First-principles data

| crystal | system | method | remark | ¹⁷O QCC (C_Q) [MHz] | asymmetry parameter η of the electric field gradient tensor |
|---|---|---|---|---|---|
| amorphous Ga-Zn mixed oxide with a molar Ga-to-Zn ratio of 1:1 | O atom (bonded to 2 Ga and 1 Zn; 3.46 Å from the defect) at interstitial H (charge -1; as H on metal; nearest metals Zn at 1.7 Å, Zn at 1.9 Å, Zn at 2.3 Å, Zn at 2.8 Å and Zn at 3.0 Å) | DFT-r2SCAN | such values missed their lab check; a learned potential made the glass; usually not the lowest form at this charge; includes a lasting rearrangement of the glass | -5.07 | 0.73 |